Calculated properties

1. strontium aluminum oxide Sr3Al2O6 (space group R-3m): r2SCAN enthalpy of formation -3.2 eV/atom; vs experiment: Sr3Al2O6 (Pa-3): formation enthalpy = -3.3303 eV/atom (298 K)
2. calcite-type LuBO3: r2SCAN enthalpy of formation -3.3 eV/atom
3. actinium nickel chloride Ac2Ni2Cl (space group R-3m): r2SCAN+rVV10 enthalpy of formation -1.0 eV/atom
4. silver indium molybdenum oxide AgInMo2O8 (space group C2): HSE06 enthalpy of formation -1.6 eV/atom
5. niobium ruthenium boride Nb2RuB2 (space group P4/mnc): PBEsol enthalpy of formation -0.7 eV/atom
6. monoclinic FePO4: HSE06 enthalpy of formation -2.1 eV/atom; vs experiment: FePO4 (phase not stated): formation enthalpy = -1297.5 kJ/mol (298 K)
7. bismuth indium aluminum nitride BiIn24Al7N32 (space group P1): r2SCANh enthalpy of formation -0.3 eV/atom
8. hafnium nitride Hf3N2 (space group P-3m1): r2SCAN enthalpy of formation -1.5 eV/atom
9. CdGeO3 ilmenite (space group R-3): optB86b-vdW enthalpy of formation -1.6 eV/atom
10. mercury zinc ruthenium telluride Hg8Zn3RuTe12 (space group P1): r2SCAN+rVV10 enthalpy of formation -0.2 eV/atom
11. 1:2 ordered perovskite Ba3CoNb2O9: r2SCAN+U enthalpy of formation -3.1 eV/atom
12. intermetallic Sc4CuAg2 (space group I4/mmm): r2SCAN enthalpy of formation -0.2 eV/atom
13. lithium tin nitride Li2SnN2 (space group P-3m1): r2SCAN+rVV10 enthalpy of formation -0.4 eV/atom
14. AuTeSe (space group P2/c): r2SCAN+rVV10 enthalpy of formation -0.1 eV/atom
15. rhodium germanide Rh2Ge (space group Fm-3m): r2SCAN enthalpy of formation -0.4 eV/atom
16. iridium niobium selenide IrNb9Se20 (space group P-1): r2SCAN+rVV10 enthalpy of formation -0.9 eV/atom